Simulation summary

formula	symmetry	experiment	method	result
rhombohedral In2S3	R-3m	In2S3 (β, I41/amd): density 4.63 g/cm³ (300 K); In2S3 (β, tetragonal, spinel type, I41/amd): smallest direct gap 2.03 eV	HSE06+D3	theoretical minimum vertical gap between the valence and conduction bands 1.85 eV; ρ 5.05 g/cm3; ΔE vs. competing phases 28 meV per atom
trigonal AgSbTeO6	P-31c	-	HSE06 hybrid DFT	theoretical minimum vertical gap between the valence and conduction bands 1.92 eV